First-principles data

Within DFT-PBEsol, Ba2GaSbS6 (Fm-3m) (remark: doubtful: it includes the strain energy of another functional's geometry) is found to have an E_form of -0.97 eV/atom.

Within RPBE, RuCoIrPtSi8 (#25) (remark: doubtful: it includes the strain energy of another functional's geometry) is found to have an E_form of -0.39 eV/atom.

Within PET-OMat-S (machine-learned potential), MgY4ScOs2 (R-3m) is found to have an E_form of -0.06 eV/atom.

Within WC, Sr2BiTaO6 (Amm2) (remark: doubtful: it includes the strain energy of another functional's geometry) is found to have an E_form of -2.49 eV/atom.

Pb3ZrNb2O9 (#6) was studied in SevenNet-l3i5 (machine-learned potential), where its E_form equals -2.08 eV/atom.

Within r2SCAN+rVV10, Ag6AlSb (#25) (remark: doubtful: it includes the strain energy of another functional's geometry) is found to have an E_form of 0.03 eV/atom.

Within DFT (LDA), Al2NP (P3m1) (remark: doubtful: it includes the strain energy of another functional's geometry) is found to have an E_form of -0.87 eV/atom.

Within DFT-PBEsol, In3Ga2Sb3As2 (Imm2) (remark: doubtful: it includes the strain energy of another functional's geometry) is found to have an E_form of -0.12 eV/atom.

Within DFT (LDA), ordered Mg0.25Cd0.75Se0.5Te0.5 (#156) (remark: doubtful: it includes the strain energy of another functional's geometry) is found to have an E_form of -0.53 eV/atom.

InScZnO4 (R3m) was studied in DFT (LDA), where its E_form equals -2.45 eV/atom.

RuAl2 (#70) was studied in DFT-PBE, where its E_form equals -0.70 eV/atom.

La2TiNiO6 (#225) was studied in DFT-PBEsol, where its E_form equals -2.90 eV/atom.

Within RPBE, TiTaCSi (#160) (remark: doubtful: it includes the strain energy of another functional's geometry) is found to have an E_form of -0.57 eV/atom.

Within LAK, WMnB8 (#10) (remark: doubtful: it includes the strain energy of another functional's geometry) is found to have an E_form of -0.05 eV/atom.

NaLiTa2O6 (R32) was studied in MACE-MPA-0 (machine-learned potential), where its E_form equals -2.82 eV/atom.

In the lab, RbI (Fm-3m) shows a formation enthalpy of -80.6 kcal/mol (single crystal, 298 K). Within PET-OMAD-S (machine-learned potential), rock-salt RbI (Fm-3m) is found to have an E_form of -1.60 eV/atom.

HfZr2VSe8 (#38) was studied in DFT-PBEsol, where its E_form equals -0.99 eV/atom.

When InSe (phase not stated) is measured, the formation enthalpy is -118 kJ/mol, or -0.6115 eV/atom (298.15 K). InSe (#194) was studied in DFT (LDA) (remark: doubtful: it includes the strain energy of another functional's geometry), where its E_form equals -0.41 eV/atom.

Within DFT-PBEsol, HgBe3S2Se2 (#156) is found to have an E_form of -0.66 eV/atom.

Within MACE-MPA-0 (machine-learned potential), La2LuScO6 (#6) is found to have an E_form of -3.64 eV/atom.

Within PBE+D3(BJ), ordered K2Se0.25S0.75 (#221) is found to have an E_form of -1.16 eV/atom.

ordered GaP0.5Sb0.5 (#166) was studied in MACE-MPA-0 (machine-learned potential), where its E_form equals -0.02 eV/atom.

ZrGeSi2O8 (C2) was studied in DFT-PBEsol, where its E_form equals -2.57 eV/atom.

Ta2NbN3 (#190) was studied in DFT-PBE (remark: doubtful: it includes the strain energy of another functional's geometry), where its E_form equals -1.18 eV/atom.